DFT results

According to r2SCAN, a Si DB backed by three O atoms near the Si(001)/SiO<sub>2</sub> interface (3.1 Å into the amorphous SiO2 from interface 1, total charge 0, reaction: Si-H + H2O → Si-OH + H2) (remark: one path at one site in one model; not checked against measurements) has an E(initial) w.r.t. isolated passivated site (q = 0) + gas-phase H<sub>2</sub>O of -0.44 eV, a TS energy vs. isolated neutral passivated site + H<sub>2</sub>O(g) of 1.25 eV and an E<sub>final</sub> − [E(isolated neutral passivated site) + E(H<sub>2</sub>O, gas)] of -1.17 eV.